Calculated properties

compound & space group & system & functional & remark & formation energy [eV] \\
\hline
Zr8C4O & No. 115 & neutral C vacancy (V_C) (site 1 of 3), 26-atom supercell, referenced to the pure elements & DFT (LDA) & doubtful: it includes the strain energy of another functional's geometry & 2.21 \\
SbS & No. 164 & neutral S vacancy (V_S) (site 3 of 3), 36-atom host supercell, S-rich regime & DFT (LDA) & doubtful: it includes the strain energy of another functional's geometry & 1.69 \\
W4MoS10 & R3m & neutral S vacancy (site 8 of 10), 45-atom cell, from the pure elements & rVV10 & - & 3.17 \\
InSc2Mg & No. 225 & neutral antisite Mg on the Sc sublattice (Mg_Sc), 32-atom supercell, referenced to the pure elements & hybrid DFT (HSE06) & doubtful: it includes the strain energy of another functional's geometry & 0.52 \\
In8PAs6Sb & No. 25 & neutral interstitial F atom (F_i), 32-atom supercell, referenced to the pure elements & DFT-PBEsol & - & -2.13 \\
Hg2Cd2SSe3 & No. 160 & neutral antisite Se on the S sublattice (Se_S), 32-atom supercell, referenced to the pure elements & DFT (LDA) & doubtful: it includes the strain energy of another functional's geometry & 0.09 \\
Sn4GeS4Se6 & No. 156 & neutral antisite Se on the Sn sublattice (Se_Sn) (site 2 of 4), 45-atom supercell, referenced to the pure elements & rVV10 & - & 1.30 \\
Sc6Sb2As3Te & No. 12 & neutral Sb vacancy (V_Sb), 36-atom supercell, referenced to the pure elements & DFT (r2SCAN) & - & 2.97 \\